Computed values

SiClF₃* on tetragonal MoSi₂(110) (Mo/Si termination) was studied in rev-vdW-DF2, where its closest Cl(ads)–Mo(surf) contact equals 2.77 Å, its length of the F–Si bond in the adsorbed state equals 1.58 Å and its length of the Si–Cl bond in the adsorbed state equals 2.05 Å. Within r2SCAN+rVV10, TaCl₅ on the bare molybdenum (110) surface (molecular adsorption, coverage 0.89 nm⁻²) (remark: at best metastable, as a reacted form is lower in r2SCAN+rVV10) is found to have a shortest bond length between an Cl atom of the adsorbate and an Mo atom of the surface of 2.46 Å, a shortest bond length between an Ta atom of the adsorbate and an Mo atom of the surface of 2.68 Å and a largest Ta-Cl bond length change, adsorbed minus free molecule of 0.265 Å. SiCl₂I on the Si-terminated (110) surface of Mo₃Si was studied in rev-vdW-DF2, where its closest Cl(ads)–Mo(surf) contact equals 2.74 Å, its closest Si(ads)–Mo(surf) contact equals 2.45 Å, its d_min(Si_ads-Si_surf) equals 2.91 Å, its closest I(ads)–Mo(surf) contact equals 3.00 Å, its maximum Cl-Si bond length within the adsorbate equals 2.23 Å and its length of the Si–I bond in the adsorbed state equals 2.72 Å.